Computed values

r2SCAN+U+rVV10 predicts that trigonal LiCoWCl$_{6}$ (space group P321) has a net magnetic moment of 0.00 μB/atom.